| crystal | space group | system | functional | highest spin magnetic moment among all atomic sites [μ_B] |
|---|---|---|---|---|
| Hf2NbTiO8 | P-4m2, no. 115 | lattice parameters set to Hf2GeTiO8 values | PBE | 0.382 |